First-principles data

NiPdS4 (C2/c) / r2SCAN+rVV10 / B/G ratio: 1.74 / P-wave velocity VP: 4.55 km/s / sound velocity vT (shear mode): 2.60 km/s / average acoustic velocity: 2.88 km/s / characteristic Debye temperature Θ: 326 K / κ_min: 0.78 W m-1 K-1
LaPdPtGe2 (P4/nmm) / r2SCAN / electronic density of states N(EF) with SO coupling: 0.50 per eV per atom
FeZn (Pmma) / HSE06 / calculated energy gap: 0.00 eV
PbMn7O12 (Im-3) / r2SCAN+U / volume per atom: 10.3 A^3/atom
Rb2HPO4·2H2O (P21/c) / r2SCAN / formation energy relative to the convex hull: 0.0 meV/atom / cohesive energy (E_coh): 4.12 eV/atom / density: 2.91 g/cm^3
Sc3TiCo4 (P4/mmm) / r2SCAN / principal EFG component Vzz at the Ti site: 1.20 ×10²¹ V/m² / EFG asymmetry parameter η at the Ti site: 0.00 / absolute value of eQV_zz/h at the titanium nucleus: 7.15 MHz / frequency of the uppermost Ti NQR line: 1.53 MHz
BaTiSe2S (P4/mmm) / r2SCAN+rVV10 / absolute value of eQV_zz/h at the sulfur nucleus: 3.47 MHz / frequency of the uppermost S NQR line: 1.73 MHz
RuRhIn2 (Fm-3m) / r2SCAN / elastic stiffness constant C11: 271 GPa / elastic stiffness constant C12: 132 GPa / elastic stiffness constant C44: 101 GPa
La3Al2CrO9 (P-3m1) / r2SCAN+U / rate of change of the band gap with pressure: -9.9 meV/GPa / calculated dE_g/d ln V: 2.07 eV / calculated direct band gap deformation potential ∂Eg,dir/∂ln V: 1.80 eV / logarithmic volume derivative of the magnetic moment: 0.13 / incompressibility K: 209 GPa
SrRhAs2 (Cmcm) / r2SCAN / ε1 at 633 nm: 0.10 / imaginary part of the relative permittivity at 633 nm: 12
Ba2ScRuO6 (Fm-3m) / r2SCAN / rate of change of the band gap with pressure: -10.0 meV/GPa / calculated dE_g/d ln V: 1.60 eV / calculated direct band gap deformation potential ∂Eg,dir/∂ln V: 1.36 eV / logarithmic volume derivative of the magnetic moment: 0.18 / incompressibility K: 161 GPa
La5Sn2Sb2 (Cmce) / r2SCAN+rVV10 / density of states at the Fermi level: 0.72 per eV per atom
La2Pt4SnSi3 (P-4m2) / r2SCAN / density of states at the Fermi level: 0.54 per eV per atom
HfZr2Ni4Bi2Sb2 (I-42m) / r2SCAN / mean Bader charge on hafnium atoms: 1.61 e / mean Bader charge on zirconium atoms: 1.53 e / mean Bader charge on nickel atoms: -0.73 e / mean Bader charge on bismuth atoms: -0.38 e / mean Bader charge on antimony atoms: -0.49 e
C11H9N3O (P-1) / r2SCAN+rVV10 / electron effective mass mn* (density of states): 13 m0 / Nc at 300 K: 1.2e+21 cm⁻³ / energy separation to the next conduction band: 0.06 eV / hole effective mass mh*: 9.7 m0 / valence band DOS mass: 8.0 m0 / hole effective density of states (Nv) at 300 K: 5.7e+20 cm⁻³
SrNiTeO6 (P312) / r2SCAN+U shifted to the HSE06 gap / n∞: 2.13 / electronic dielectric constant: 4.54 / n(589 nm): 2.26 / optical anisotropy Δn in the long-wavelength limit: 0.210 / birefringence value (Δn) at λ = 589 nm: 0.281 / reciprocal dispersive power: 10
RbHgPd2F8 (P-1) / r2SCAN / E_f: -1.73 eV/atom
Zn3InAlSe6 (R3) / r2SCAN+rVV10 / energy separation between the two highest valence bands: 0.07 eV
scheelite-type NaTcO4 (I4_1/a) / r2SCAN shifted to the HSE06 gap / ordinary index no at 589 nm (E ⊥ c): 2.14 / refractive index at 589 nm for light polarized along c: 2.12
Tl3Mg2Br7 (Cmmm) / r2SCAN+rVV10 shifted to the HSE06 gap / n (E ∥ a, λ = 589 nm): 2.11 / refractive index along the b axis at 589 nm: 2.10 / refractive index at 589 nm for light polarized along c: 2.13
Sc4NiIrCu2 (R-3m) / r2SCAN / distance between the nearest scandium and copper atoms: 2.76 Å / distance between the nearest scandium and nickel atoms: 2.76 Å / distance between the nearest scandium and iridium atoms: 2.78 Å
Cs3RbV2O7 (C2/m) / r2SCAN shifted to the HSE06 gap / threshold energy for direct absorption of 1 per micrometer: 5.19 eV / calculated E_onset − Eg: 0.10 eV / threshold energy for direct absorption of 10 per micrometer: 5.28 eV / α_direct at λ = 589 nm: 0.00 per μm / ideal solar conversion efficiency of a 0.5 micron thick PV cell without phonon-assisted absorption: 0.0 %
Ni5Zn (Cmmm) / r2SCAN (remark: metallic, and in good metals electrons carry most of the heat) / B/G ratio: 2.25 / P-wave velocity VP: 5.86 km/s / sound velocity vT (shear mode): 3.10 km/s / average acoustic velocity: 3.46 km/s / characteristic Debye temperature Θ: 466 K / κ_min: 1.4 W m-1 K-1
C16H10Br2O3 (P-1) / r2SCAN+rVV10 shifted to the HSE06 gap / refractive index at 589 nm at 25° to the c axis: 1.75 / refractive index at 589 nm in a direction 44° from the a axis: 1.83 / real part of the refractive index at 589 nm with the electric field 47° off the b axis: 2.26
MgAgSb (I-4c2) / r2SCAN / energy separation between the two highest valence bands: 0.52 eV
Sc4Rh3Pt (R-3m) / r2SCAN / average interband ε₂ between 800 and 2500 nm: 24
Ti2OsPdSb2 (I-42d) / r2SCAN / average volume of titanium atoms by Bader partitioning: 11.2 Å^3 / average volume of osmium atoms by Bader partitioning: 24.4 Å^3 / average volume of palladium atoms by Bader partitioning: 21.8 Å^3 / average volume of antimony atoms by Bader partitioning: 24.2 Å^3
VCo2Ir (P4/mmm) / r2SCAN / electron occupation of the 3d subshell per vanadium atom: 3.9 / centre of gravity of the occupied V 3d states with respect to the Fermi energy: -2.76 eV / electron occupation of the 3d subshell per cobalt atom: 7.8 / centre of gravity of the occupied Co 3d states with respect to the Fermi energy: -2.37 eV / electron occupation of the 5d subshell per iridium atom: 8.0 / centre of gravity of the occupied Ir 5d states with respect to the Fermi energy: -3.80 eV
Ta7Nb5 (Cmmm) / r2SCAN / ε1 at 633 nm: -3.0 / imaginary part of the relative permittivity at 633 nm: 9.7
Sc5ZrN6 (C2/m) / r2SCAN / mean Bader charge on scandium atoms: 1.84 e / mean Bader charge on zirconium atoms: 2.22 e / mean Bader charge on nitrogen atoms: -1.91 e
NaCeO(PO4) (C2/c) / r2SCAN / volume per atom: 14.5 A^3/atom
C5H4ClNO3S (P2_1/c) / HSE06 / calculated smallest direct band-gap energy Eg,dir: 4.37 eV / calculated energy gap including spin-orbit interaction: 4.28 eV